Computed values

Ga₆CuCa₂ in P-3m1 by r2SCAN → states at the Fermi level per eV per atom of its element (Ca 3d) 0.40, states at the Fermi level per eV per atom of its element (Cu 3d) 0.16, states at the Fermi level per eV per atom of its element (Ga 4s) 0.074, states at the Fermi level per eV per atom of its element (Ga 4p) 0.34